Calculated properties

| formula | symmetry | method | formation enthalpy [eV per atom] |
|---|---|---|---|
| CsTcO2F4 | Cm | r²SCAN+rVV10 | -2.29 |
| KScO2 | R-3m | GGA-PBEsol | -2.84 |
| LaOI | I4/mmm | r²SCAN | -3.07 |
| Ba5P3 | Pnma | r²SCAN+rVV10 | -1.17 |